Simulation summary

The Zn_Sn-Ta_Sn complex in rutile tin dioxide (charge +1, spin 1, about C1 symmetry, nucleus: Sn with 6 O at 2.02 to 2.21 Å, 3.69 Å from the atom with the most spin) was studied in HSE (remark: the isotropic part lacks core polarization), where its isotropic component of the tin-119 hyperfine tensor equals 60.3 MHz and its A_dip(¹¹⁹Sn) (A∥ = A_iso + 2A_dip) equals 3.09 MHz.